Computed values

Formula & Space group & measured & Theory & Remark & Result \\
\hline
Al2O5Si & Cmcm & Al2O5Si (sillimanite, Pnma): refractive index 1.65 (average index) & r²SCAN+D4 & - & mean electronic relative permittivity 2.947; long-wavelength refractive index (mean over directions) 1.717 \\
As3B4P & P-43m & - & DFT (PBEsol) & doubtful & mean electronic relative permittivity 9.797; long-wavelength refractive index (mean over directions) 3.130 \\
Ba4H3N3Sr2 & C2/m & - & DFT (PBEsol) & - & mean electronic relative permittivity 7.383; long-wavelength refractive index (mean over directions) 2.717 \\
Cu2LiSSe3Ta & Cm & - & DFT (PBEsol) & - & mean electronic relative permittivity 5.560; long-wavelength refractive index (mean over directions) 2.358 \\
GaInSe3 & P2_1/m & - & GAM & doubtful & mean electronic relative permittivity 8.739; long-wavelength refractive index (mean over directions) 2.956 \\
GaLuO3 & R-3c & - & DFT (PBEsol) & - & mean electronic relative permittivity 4.668; long-wavelength refractive index (mean over directions) 2.160; birefringence (extraordinary less ordinary index) -0.068 \\
Ba2MgO6Se & Fm-3m & - & DFT (LDA) & doubtful & mean electronic relative permittivity 4.372; long-wavelength refractive index (mean over directions) 2.091 \\
AsInO4 & I4_1/amd & - & GAM & - & mean electronic relative permittivity 3.784; long-wavelength refractive index (mean over directions) 1.945 \\
HgK2Te2 & C2/m & - & SG4 & - & mean electronic relative permittivity 4.070; long-wavelength refractive index (mean over directions) 2.018 \\
chalcopyrite CdP2Si & - & refractive index 3.379 (at 632.8 nm, along c, 300 K) & DFT (PBEsol) & doubtful & mean electronic relative permittivity 11.08; long-wavelength refractive index (mean over directions) 3.328 \\
Ca3MgOS3 & Amm2 & - & DFT (PBEsol) & - & mean electronic relative permittivity 4.646; long-wavelength refractive index (mean over directions) 2.155 \\
Al2B2P3Sb & R3m & - & DFT (PBEsol) & doubtful & mean electronic relative permittivity 10.24; long-wavelength refractive index (mean over directions) 3.200 \\
AlGa2Li3O6 & Cm & - & DFT (PBEsol) & doubtful & mean electronic relative permittivity 3.525; long-wavelength refractive index (mean over directions) 1.878 \\
Mg6SSe2Te3 & C2/m & - & DFT (PBEsol) & doubtful & mean electronic relative permittivity 7.651; long-wavelength refractive index (mean over directions) 2.766 \\
Cs4Pd2Se3Te & Pm & - & DFT (PBEsol) & - & mean electronic relative permittivity 6.977; long-wavelength refractive index (mean over directions) 2.641 \\
Ba3CaAu2O4Cl2 & Pm & - & DFT (PBEsol) & - & mean electronic relative permittivity 3.913; long-wavelength refractive index (mean over directions) 1.978 \\